Computed values

With ωB97M-V with measured sublimation enthalpies, we obtain for the deposition of Ru(s) from RuF₅(g) and 5/2 CH₃CH(CH₃)OH(g), releasing 5/2 CH₃C(CH₃)O(g) and 5 HF(g) (remark: this method missed its lab check) a ΔH_r at 298 K of -4.30 eV.
With CCSD(T) with measured sublimation enthalpies, we obtain for the deposition of Mo(s) from MoCl₄(g) and 4/3 NH₃(g), releasing 2/3 N₂(g) and 4 HCl(g) a ΔH_r at 298 K of 0.02 eV.